With r²SCAN+rVV10, we obtain for CoCp(CO)2 adsorbed on hydroxylated bixbyite In2O3(111), with 3.4 bridging OH per nm² (0.56 intact molecules per nm²) (remark: not checked against measurements; a bond of the surface opens) an adsorption energy E_ads (negative = exothermic) of -1.09 eV.
With RPBE//rev-vdW-DF2, we obtain for Si2H6 adsorbed on Si-terminated MnP-type RhSi(011) (axes b < a < c) precovered with 4.4 CH2CHCH2 per nm² (surface cell area 1.58 nm²) (remark: the same calculation in rev-vdW-DF2 missed its lab check on clean surfaces; an adsorbed state may be short-lived) an E_ads (negative if bound) of 0.17 eV.
With rev-vdW-DF2, we obtain for I/NiSi2(111) (adatom, Si-terminated surface, preadsorbed Cl at 8.7 nm⁻²) (surface cell area 1.15 nm²) (remark: this method missed its lab check on clean surfaces; the surface itself rearranges; the layer rearranges into a higher form than its reference, and a lower one may exist) an E_ads (negative if bound) of -1.23 eV and a change in E_ads with respect to the pristine surface (positive = less strongly bound) of 1.29 eV.
Calculations on Ta(NtBu)(NEt2)3 adsorbed on hydroxylated wurtzite ZnO(0001), with 5.6 bridging OH per nm² (coverage 0.69 per nm², intact) with rev-vdW-DF2//r²SCAN+rVV10 (remark: not checked against measurements; partly dissociated, with a bond stretched by over 18%; the slab has an unscreened polarization field; a bond of the surface opens) yield an adsorption energy E_ads (negative = exothermic) of -1.76 eV.
Calculations on atomic Cl adsorbed on Ru/Si-terminated CsCl-type RuSi(110) precovered with 16.5 Ru per nm² (surface cell area 0.97 nm²) with r²SCAN+rVV10//rev-vdW-DF2 (remark: the same calculation in rev-vdW-DF2 missed its lab check on clean surfaces; the surface itself rearranges; the program warned about an electronic state) yield an E_ads (negative if bound) of -4.60 eV and a change in E_ads with respect to the pristine surface (positive = less strongly bound) of -1.53 eV.
With r²SCAN+rVV10//rev-vdW-DF2, we obtain for Si2Cl6 adsorbed on the CH3O-precovered Si-terminated TaSi2(10-12) surface (6.5 CH3O/nm²) (surface cell area 1.53 nm²) (remark: the same calculation in rev-vdW-DF2 missed its lab check on clean surfaces) an E_ads (negative if bound) of -0.41 eV and a change in E_ads with respect to the pristine surface (positive = less strongly bound) of 0.13 eV.
Calculations on ZrCl4 on clean Ru(10-10) (1.09 intact molecules per nm²) with vdW-DF2 (remark: the same calculation in r2SCAN+rVV10 missed its lab check) yield an adsorption energy E_ads (negative = exothermic) of -2.62 eV.
With r²SCAN+rVV10 in VASP, we obtain for ZnEt2 adsorbed on bare Ge(111), with adatoms and rest atoms (2×2) (0.60 intact molecules per nm²) (remark: this method missed its lab check; at best metastable, as a reacted form is lower in r2SCAN+rVV10) an adsorption energy E_ads (negative = exothermic) of -0.71 eV.
With rev-vdW-DF2//r²SCAN+rVV10, we obtain for SiMe3Cl adsorbed on bare monoclinic ZrO2(001) (0.93 intact molecules per nm²) (remark: not checked against measurements; the surface is metastable, as it has a lower form; at best metastable, as a reacted form is lower in r2SCAN+rVV10; a bond of the surface opens) an adsorption energy E_ads (negative = exothermic) of -1.10 eV.
With optB88-vdW//rev-vdW-DF2, we obtain for Mo((CH3)3CN)2(N(CH3)2)2 adsorbed on Mo(321) precovered with 3.0 N(CH3)2 per nm² (1.67 nm² cell) (remark: the same calculation in rev-vdW-DF2 missed its lab check on clean surfaces; the program warned about an electronic state; an adsorbed state may be short-lived) an E_ads (negative if bound) of -0.89 eV.
Calculations on H2O2 adsorbate on θ-TaN(0001) with 100% NH occupancy of the next N layer sites (1.12 intact molecules per nm²) with r²SCAN+rVV10 (remark: not checked against measurements; an idealized termination) yield an adsorption energy E_ads (negative = exothermic) of -0.47 eV.
Calculations on O2 adsorbed on Ir(111) precovered with 7.8 CO per nm² (1.03 nm² cell) with r²SCAN+rVV10//rev-vdW-DF2 (remark: the same calculation in rev-vdW-DF2 missed its lab check on clean surfaces) yield an E_ads (negative if bound) of -1.30 eV and a change in E_ads with respect to the pristine surface (positive = less strongly bound) of 0.24 eV.